DFT results

silicon (100)-(2×1) surface in which every dimer carries one OH group and one hydrogen atom (OH always on the same side of the row), reaction Si-H* + Ru(dmbd)(CO)3 → Si-Ru(CO)3(dmbd·H)* (Ru(dmbd)(CO)3 = tricarbonyl(2,3-dimethylbutadiene)ruthenium), in-plane cell area 1.18 nm², pressure of the gas 10 Pa / transition-state theory on r2SCAN+rVV10 (remark: this method missed its lab check on sticking probabilities; the product can fall back, so it assumes a further step that takes 1 s; the saddle may be that of another motion; with estimated vibrations) / log10 of the net rate per site in s⁻¹, ignoring competing reactions (150 °C) -11.7 / log10 of the net rate per site in s⁻¹, ignoring competing reactions (250 °C) -11.9 / log10 of the net rate per site in s⁻¹, ignoring competing reactions (350 °C) -12.5 / log10 of the net rate per site in s⁻¹, ignoring competing reactions (450 °C) -12.8
a-SiO2 with an OH site density of 4.1 sites/nm², reaction [C8H17O3P]H* + HfCl4 → [C8H17O3P]HfCl3* + HCl at a full inhibitor layer of octylphosphonic acid (bound by OctPO3H2 + OH* → PC8H18O3* + H2O; 4.1 per nm²), in-plane cell area 1.45 nm², pressure of the gas 10 Pa / transition-state theory on ωB97M-V//r2SCAN+rVV10 (remark: not checked against measurements; a chelated product may be lower; a higher saddle may lie on the way; from a constrained structure, not a true saddle; one patch of a glass that a learned potential made; the separated products may be too high; the slab has a lower form; the top may be a constrained point on the way into the layer; with estimated vibrations) / log10 of the net rate per site in s⁻¹, ignoring competing reactions (150 °C) -0.1 / log10 of the net rate per site in s⁻¹, ignoring competing reactions (250 °C) -0.2 / log10 of the net rate per site in s⁻¹, ignoring competing reactions (350 °C) -0.2
hydroxylated monoclinic HfO2(-111), with 2.3 terminal OH and 2.3 bridging OH per nm², reaction Mo(CO)6 → MoC6O6* (in which the surface's O-H bond parts), 1.31 nm² cell, gas at 10 Pa / transition-state theory on ωB97M-V//r2SCAN+rVV10 (remark: r2SCAN+rVV10 missed its lab check on sticking probabilities; the product can fall back, so it assumes a further step that takes 1 s) / log10 of the net rate per site in s⁻¹, ignoring competing reactions (150 °C) -4.8 / log10 of the net rate per site in s⁻¹, ignoring competing reactions (250 °C) -6.8 / log10 of the net rate per site in s⁻¹, ignoring competing reactions (350 °C) -8.1 / log10 of the net rate per site in s⁻¹, ignoring competing reactions (450 °C) -9.1
bare W(110) surface, reaction Hf(MeCp)2Me2 → C14H19Hf* + H* (by C-H scission; Hf(MeCp)2Me2 = dimethylbis(methylcyclopentadienyl)hafnium) at a full inhibitor layer of bis(dimethylamino)dimethylsilane (bound by SiMe2(NMe2)2 → SiC4H12N* + C2H6N*; 1.3 per nm²), in-plane cell area 1.48 nm², pressure of the gas 10 Pa / transition-state theory on rev-vdW-DF2//r2SCAN+rVV10 (remark: not checked against measurements; assumes that the H is carried off; the inhibitors move aside, over an unknown barrier; with estimated vibrations) / log10 of the net rate per site in s⁻¹, ignoring competing reactions (150 °C) -12.2 / log10 of the net rate per site in s⁻¹, ignoring competing reactions (250 °C) -10.5 / log10 of the net rate per site in s⁻¹, ignoring competing reactions (350 °C) -9.3
amorphous MoO3 with 4.1 OH per nm² (a model of molybdenum's native oxide), reaction Ru(tmm)(CO)3 → Ru(tmm)(CO)2* + CO (Ru(tmm)(CO)3 = tricarbonyl(trimethylenemethane)ruthenium) at a full inhibitor layer of acetic acid (bound by AcOH + OH* → C2H3O2* + H2O; 4.1 per nm²), 1.46 nm² cell, gas at 10 Pa / transition-state theory on optB88-vdW//r2SCAN+rVV10 (remark: not checked against measurements; a structure isn't fully relaxed; from a constrained structure, not a true saddle; one patch of a glass that a learned potential made; the reference layer relaxed to a lower form; with estimated vibrations) / log10 of the net rate per site in s⁻¹, ignoring competing reactions (150 °C) -11.7 / log10 of the net rate per site in s⁻¹, ignoring competing reactions (250 °C) -9.4 / log10 of the net rate per site in s⁻¹, ignoring competing reactions (350 °C) -7.8
a-TiO2 (4.1 OH/nm²) bearing O-MoO2(acac)* formed by O-H* + MoO2(acac)2 → O-MoO2(acac)* + Hacac, reaction MoO2(acac)* + H2 → MoHO(OH)(acac)*, in-plane cell area 1.46 nm², pressure of the gas 10 Pa / transition-state theory on optB88-vdW//r2SCAN+rVV10 (remark: not checked against measurements; one patch of a glass that a learned potential made; the precursor's own reaction is doubtful; the product can fall back, so it assumes a further step that takes 1 s; with estimated vibrations) / log10 of the net rate per site in s⁻¹, ignoring competing reactions (150 °C) -22.0 / log10 of the net rate per site in s⁻¹, ignoring competing reactions (250 °C) -19.9 / log10 of the net rate per site in s⁻¹, ignoring competing reactions (350 °C) -18.5 / log10 of the net rate per site in s⁻¹, ignoring competing reactions (450 °C) -17.5
bare Pt(111) surface, reaction Hf(NMe2)4 → C8H23HfN4* + H* (by C-H scission; Hf(NMe2)4 = tetrakis(dimethylamido)hafnium) at a full inhibitor layer of acetic acid (bound by AcOH → C2H3O2* + ½ H2; 7.2 per nm²), in-plane cell area 1.67 nm², pressure of the gas 10 Pa / transition-state theory on optB88-vdW//r2SCAN+rVV10 (remark: not checked against measurements; a product has no bond to the surface, and might desorb; an inhibitor lifts off the surface, over an unknown barrier; an unconfirmed saddle; assumes that the H is carried off; includes a rearrangement of the surface; the inhibitors move aside, over an unknown barrier; with estimated vibrations) / log10 of the net rate per site in s⁻¹, ignoring competing reactions (150 °C) -6.0 / log10 of the net rate per site in s⁻¹, ignoring competing reactions (250 °C) -6.1 / log10 of the net rate per site in s⁻¹, ignoring competing reactions (350 °C) -6.0
bare TiSi2(001) in the C54 phase, reaction C4H9S* → C4H9* + S* at a full inhibitor layer of butanethiol (bound by BuSH → C4H9S* + H*; 5.1 per nm²), 1.57 nm² supercell / transition-state theory on rev-vdW-DF2//r2SCAN+rVV10 (remark: r2SCAN+rVV10 missed its lab check on layers' densities and losses; the loss may only thin the layer; the product can fall back, so it assumes a further step that takes 1 s; the products may lie far above their lowest places; the slab has a lower form; with estimated vibrations) / log10 of the net rate per site in s⁻¹, ignoring competing reactions (150 °C) -5.4 / log10 of the net rate per site in s⁻¹, ignoring competing reactions (250 °C) -4.3 / log10 of the net rate per site in s⁻¹, ignoring competing reactions (350 °C) -3.6 / log10 of the net rate per site in s⁻¹, ignoring competing reactions (450 °C) -3.1
bare Cu(111), reaction SiH3(NSi2H6) → SiH3* + NSi2H6* at a full inhibitor layer of butanethiol (bound by BuSH → C4H9S* + ½ H2; 6.1 per nm²), 1.48 nm² cell, gas at 10 Pa / transition-state theory on optB88-vdW//r2SCAN+rVV10 (remark: not checked against measurements; an inhibitor lifts off the surface, over an unknown barrier; from a constrained structure, not a true saddle; includes a rearrangement of the surface; the final products' energy is unknown; the inhibitors move aside, over an unknown barrier; with estimated vibrations) / log10 of the net rate per site in s⁻¹, ignoring competing reactions (150 °C) -40.6 / log10 of the net rate per site in s⁻¹, ignoring competing reactions (250 °C) -33.2 / log10 of the net rate per site in s⁻¹, ignoring competing reactions (350 °C) -28.2
pristine NiAl(110), reaction BuSH → SH* + C4H9* (BuSH = butanethiol), in-plane cell area 0.92 nm², pressure of the gas 10 Pa / transition-state theory on rev-vdW-DF2//r2SCAN+rVV10 (remark: this method missed its lab check on sticking probabilities; the product can fall back, so it assumes a further step that takes 1 s; with estimated vibrations) / log10 of the net rate per site in s⁻¹, ignoring competing reactions (150 °C) -4.6 / log10 of the net rate per site in s⁻¹, ignoring competing reactions (250 °C) -4.6 / log10 of the net rate per site in s⁻¹, ignoring competing reactions (350 °C) -6.0 / log10 of the net rate per site in s⁻¹, ignoring competing reactions (450 °C) -7.0
Si0.5Ge0.5(100), with OH on each dimer's Si and H on its Ge, on alternate sides of the row, reaction Ge-H* + Ru(tmm)(CO)3 → Ge-Ru(CO)3(tmm·H)* (Ru(tmm)(CO)3 = tricarbonyl(trimethylenemethane)ruthenium) at a full inhibitor layer of (dimethylamino)trimethylsilane (bound by SiMe3(NMe2) + H* → SiC3H9* + C2H7N; 3.3 per nm²), less one molecule per cell,, 1.22 nm² cell, gas at 10 Pa / transition-state theory on r2SCAN+rVV10 (remark: not checked against measurements; from a constrained structure, not a true saddle; one random arrangement of the alloy; the product can fall back, so it assumes a further step that takes 1 s; with estimated vibrations) / log10 of the net rate per site in s⁻¹, ignoring competing reactions (150 °C) -25.3 / log10 of the net rate per site in s⁻¹, ignoring competing reactions (250 °C) -23.2 / log10 of the net rate per site in s⁻¹, ignoring competing reactions (350 °C) -21.8
wurtzite CoO(0001) with 5.7 bridging OH per nm² (a model of native cobalt oxide), reaction O-H* + Ru(PhEt)(Et-chd) → O-Ru(PhEt)(Et-chd·H)* (Ru(PhEt)(Et-chd) = (1-ethyl-1,4-cyclohexadiene)(ethylbenzene)ruthenium), in-plane cell area 1.40 nm², pressure of the gas 10 Pa / transition-state theory on r2SCAN+rVV10 (remark: this method missed its lab check on sticking probabilities; a lower path may exist; crowded by its periodic images; the product can fall back, so it assumes a further step that takes 1 s; with estimated vibrations) / log10 of the net rate per site in s⁻¹, ignoring competing reactions (150 °C) -7.7 / log10 of the net rate per site in s⁻¹, ignoring competing reactions (250 °C) -8.9 / log10 of the net rate per site in s⁻¹, ignoring competing reactions (350 °C) -9.7 / log10 of the net rate per site in s⁻¹, ignoring competing reactions (450 °C) -10.2